- rhombohedral ordered Mg₀.₂Cd₀.₂Zn₀.₆Se in #160: DFT-PBEsol mean electron effective mass 0.10 electron masses